Calculated properties

| Crystal | Space group | Case | Theory | Remark | Highest filled level above the bulk valence band (with a bulk gap of 0.77 eV) [eV] | Lowest empty level above the bulk valence band (with a bulk gap of 0.77 eV) [eV] |
|---|---|---|---|---|---|---|
| Si | Fd-3m | Lomer edge dislocation, Burgers vector 1/2⟨110⟩, line along ⟨110⟩, glide plane (001), core structure: 5/7 ring, dipole array with cores 19 Å apart | r²SCAN | the same calculation in HSE06 missed its lab check; the crystal between the cell's cores is strongly sheared | 0.21 | 0.54 |